DFT results

r2SCAN+rVV10 gives Te-site Si (SiTe) (3-fold site) in rhombohedral arsenic tritelluride (1/21 substitution) a substitution energy of 1.19 eV.
BEEF-vdW predicts that Rh5Pt2 (space group I4/mmm) has an electronic density of states near the Fermi level (within about 0.2 eV) of 1.521 states/eV per atom.
DFT-PBEsol predicts that Y-site Zr (ZrY) in Ba2CaYTe4 (space group P2/m, #10) (1/4 substitution) has an electronic density of states near the Fermi level (within about 0.4 eV) of 0.342 states/eV per atom.
AM05 predicts that NbV3B4 (space group Cm, #8) has an electronic density of states near the Fermi level (within about 0.4 eV) of 0.333 states/eV per atom.
optB88-vdW gives Au substituting for Zn in Nb4ZnC2P (space group P-6m2) (1 in 4) an electronic density of states near the Fermi level (within about 0.4 eV) of 0.338 states/eV per atom.
HISS gives KAuS3 (space group C2/c, #15) a calculated E_gap of 3.18 eV.
PET-MAD-S 1.6 (machine-learned potential) predicts that Tl2HgBr4 (space group C2/m, #12) (remark: without LO-TO splitting) has a top zone-centre optical mode of 200 cm-1.
DD-PBE0 gives a neutral S-on-Se antisite (site 2 of 5) in In4Ga2Se5S (space group P3m1) (36-atom cell) a calculated largest gap near EF of 1.184 eV and a calculated highest occupied to lowest unoccupied eigenvalue gap of 1.184 eV.
PET-OMat-S (machine-learned potential) predicts that Ti3TaNb2Ge4 (space group Amm2, #38) has an average volume per atom of 16.5 Å³ per atom.
PET-OMat-S (machine-learned potential) predicts that Mg8Cu5AuGe2 (space group C2/m) has an average volume per atom of 16.7 Å³ per atom.
PET-MAD-S 1.6 (machine-learned potential) predicts that a neutral Ti vacancy defect (VTi) (site 1 of 3) in Ti3Ta2NbRu6 (space group P4mm, #99) (24-atom cell, chemical potentials of the pure elements) has a formation energy E_f of 2.38 eV.
rMS-RPBEl predicts that Ge-site In (InGe) (site 1 of 3) in Ca2Ir3NiGe4 (space group C222, #21) (1/12 substitution) has an electronic density of states near the Fermi level (within about 0.4 eV) of 0.532 states/eV per atom.
r2SCAN+SOC predicts that the (11-20) surface of LaPdAuIn (space group R3m) (9.4 Å film) (remark: doubtful: it includes the strain energy of another functional's geometry) has a surface energy σ of 1.01 J m⁻².
HISS predicts that Ta-site Ru (RuTa) (6-fold site) in LiSrHTa2O7 (space group Ama2, #40) (25% Ru doping) (remark: doubtful) has a calculated largest gap near EF of 2.039 eV.
MACE-MPA-0 (machine-learned potential) gives the (11-20) facet of SrGeTeO6 (space group P312, #149) (10.2 Å thick film) a surface energy σ of 1.07 J m⁻².
TASK gives neutral interstitial S (S(i)) in BaCaZnS3 (space group Cmcm, #63) (supercell of 36 atoms) a calculated largest gap near EF of 2.663 eV and a calculated highest occupied to lowest unoccupied eigenvalue gap of 2.663 eV.